Calculated properties

Crystal & System & Theory & Remark & ¹⁷O quadrupolar coupling constant C_Q [MHz] & EFG tensor asymmetry \\
\hline
a-InGaZnO$_{4}$ model prepared by cooling at 270 K/ps & O atom (bonded to 1 In, 1 Ga and 1 Zn; to 1 In, 1 Ga and 2 Zn without the defect; 3.47 Å from the defect) at an O vacancy holding one H (charge +1; as H on metal; the missing O was bonded to 1 In and 2 Zn; nearest metals Zn at 1.8 Å, In at 2.2 Å, Zn at 2.3 Å, In at 2.8 Å and Ga at 3.1 Å) & r2SCAN & such values missed their lab check; a learned potential made the glass; includes a lasting rearrangement of the glass & 3.93 & 0.66 \\